{"compound": "Na3AlF6", "space_group": "#148", "method": "r2SCAN+rVV10", "static dielectric constant": 4.2, "experiment": "Na3AlF6 (cryolite, P21/c): static permittivity 8.1"}
{"compound": "ferroelectric perovskite CdTiO3", "space_group": "#33", "method": "r2SCAN", "static dielectric constant": 109.6, "experiment": "CdTiO3 (orthorhombic distorted perovskite, Pnma): static permittivity 250 (298 K)"}